Computed values

rev-vdW-DF2 run on zinc-blende aluminum phosphide (remark: not checked against measurements; has imaginary modes) finished: E_form (from solid Al and black phosphorus) = -0.68 eV atom⁻¹
rev-vdW-DF2 run on beta-silicon triboride (remark: not checked against measurements) finished: E_form = -0.04 eV atom⁻¹
optB88-vdW//rev-vdW-DF2 run on WC-type molybdenum phosphide (remark: not checked against measurements) finished: E_form (from solid Mo and black phosphorus) = -0.64 eV atom⁻¹
optB88-vdW//rev-vdW-DF2 run on MoOBr3 (molybdenum oxytribromide) (space group P21/c) (remark: not checked against measurements; open d shells are described poorly without a U) finished: E_form (from solid Mo and O₂ gas and Br₂ gas) = -1.24 eV atom⁻¹
r²SCAN+rVV10//rev-vdW-DF2 run on CuP2 (copper diphosphide) (space group P21/c) (remark: not checked against measurements) finished: E_form (from solid Cu and black phosphorus) = -0.17 eV atom⁻¹
optB88-vdW//rev-vdW-DF2 run on Pt2Si (space group I4/mmm) finished: E_form = -0.64 eV atom⁻¹; vs observed: formation enthalpy = -213 kJ/mol (298 K)
optB88-vdW//rev-vdW-DF2 run on Al3 Ir1 (space group P63/mmc) finished: E_form = -0.69 eV atom⁻¹
rev-vdW-DF2 run on MoP2 (molybdenum diphosphide) (space group Cmc21) (remark: not checked against measurements) finished: E_form (from solid Mo and black phosphorus) = -0.56 eV atom⁻¹